Calculated properties

Within r2SCAN+rVV10, a free-standing (001) film of 6 cation layers cut from tetragonal (P42/nmc) ZrO2 (indexed on a 3.6 × 3.6 × 5.2 Å cell, with 3 H2O taken up on each face per 26 Å² cell) (remark: not checked against measurements; the film left that phase as it relaxed, and what it became depends on the search; some molecules are loosely bound and turn easily; sensitive to the arrangement of H; the k-mesh can miss a band edge) is found to have an ionisation energy on the higher-vacuum-level side of 5.59 eV, an ionisation energy I measured to the lower of the slab's two vacuum levels of 5.39 eV, an electron affinity χ on the side with the higher vacuum level of 1.18 eV, an EA (lower-vacuum-level face) of 0.99 eV and a calculated energy band gap (counting any surface states) of 4.40 eV.

a substrate-free HfO2 film 5 cation layers thick, cut parallel to the (-111) plane of the monoclinic P21/c crystal (44 Å² surface cell, 1 HF added to each of the top and bottom faces) was studied in one-shot HSE06 on r2SCAN+rVV10 orbitals and geometries (remark: not checked against measurements; sensitive to the arrangement of H; the k-mesh can miss a band edge), where its ionisation energy on the higher-vacuum-level side equals 8.32 eV, its ionisation energy I measured to the lower of the slab's two vacuum levels equals 7.59 eV, its electron affinity χ on the side with the higher vacuum level equals 2.47 eV, its EA (lower-vacuum-level face) equals 1.75 eV and its calculated energy band gap (counting any surface states) equals 5.85 eV.